Computed values

PBE gives InAlN$_2$ (space group I$\bar{4}$2d) an energy relative to the P3m1 structure of -91.80 meV/atom. LAK predicts that 2H-SiC (space group P63mc) (started as wurtzite) (remark: doubtful: it includes the strain energy of another functional's geometry) has an energy relative to the P3m1 structure of 3.56 meV/atom. MS2 gives CuAu-ordered InGaSb$_2$ (space group P$\bar{4}$m2) an energy relative to the P3m1 structure of -13.79 meV/atom. PET-MAD-S 1.6 (machine-learned potential) gives molybdenum monocarbide (space group P6$_3$mc) an energy relative to the P3m1 structure of -58.11 meV/atom.